DFT results

We ran BEEF-vdW on a C$_{B}$ center (site 1 of 2) in CrTa$_2$B$_6$ (P6/mmm, #191) (site fraction 1/24) and found that its N(E) within ~0.4 eV of E$_F$ is 0.375 states/eV per atom, its degree of spin polarisation around E$_F$ is 20.67 %, its total spin magnetic moment of the cell is 8.69 μB and its largest atomic spin magnetic moment is 2.172 μB.
When Zr$_4$SiC$_2$P(11$\bar{2}$0) (P$\bar{6}$m2, #187) (8.4 Å thick layer) is calculated with DFT-HSE06, the N(E) within ~0.2 eV of E$_F$ is 0.242 states/eV per atom.
When Co$_2$TaB$_4$(001) (Immm, #71) (18.5 Å thick layer) is calculated with DFT (LDA), the E$_{vac}$ − E$_F$ is 5.34 eV.
We ran BEEF-vdW on ZnSc$_2$Mg (Fm$\bar{3}$m, #225) and found that its calculated bandgap is 0.00 eV.
When the (101) surface of ZrV2Ga4 (I4/mmm) (12.0 Å film) is calculated with DFT-PBEsol, the E$_{vac}$ − E$_F$ is 4.67 eV.
We ran SOGGA on Pt6CoAl2 (Fmmm) and found that its total magnetic moment per atom is 0.22 μB per atom.
When GaAl$_2$Li$_4$BSe$_8$ (C2, #5) is calculated with DFT (LDA), the effective mass of electrons is 0.37 m₀.
When the (100) surface of ScRuNiSi2 (I-4m2) (7.7 Å film) is calculated with optPBE-vdW, the calculated bandgap is 0.00 eV.
When vanadium replacing molybdenum (site 2 of 4) in Mo$_7$Ta (R$\bar{3}$m, #166) (site fraction 1/28) is calculated with DFT-PBEsol, the ΔE$_{sub}$ is -0.34 eV.
When francium astatide (FrAt) (Pm$\bar{3}$m, #221) is calculated with DFT-PBEsol (remark: doubtful), the hole conductivity effective mass (directional harmonic mean) is 0.773 m₀.
When a neutral Al$_{Y}$ center in yttrium orthoaluminate (YAlO$_3$) (R$\bar{3}$c, #167) (40 atoms per supercell) is calculated with DD-r2SCANH, the calculated maximum gap around the Fermi energy is 7.699 eV and the calculated ε(lowest unoccupied) − ε(highest occupied) is 7.699 eV.
When a (100) film of HfZrMo (about 8 Å thick, with Sc for the outermost Zr) is calculated with DFT-HSE06, the calculated bandgap is 0.00 eV.
When a neutral P vacancy (site 4 of 5) in TaNb3P4 (P1) (32-atom cell) is calculated with N12, the calculated ε(lowest unoccupied) − ε(highest occupied) is 0.000 eV.
We ran GW (G₀W₀@PBEsol) on ZnLi$_4$N$_2$(11$\bar{2}$0) (R$\bar{3}$m, #166) (3.6 Å thick layer) and found that its calculated minimum direct energy gap is 2.720 eV.
We ran DFT-PBEsol on SnMgGe$_2$O$_6$ (R3, #146) and found that its effective mass of electrons is 0.33 m₀.
We ran BEEF-vdW on a neutral cerium-site vacancy (V_{Ce}) in Al2CeGe2 (P-3m1, No. 164) (supercell of 30 atoms) (remark: doubtful) and found that its total spin magnetic moment of the cell is 5.67 μB.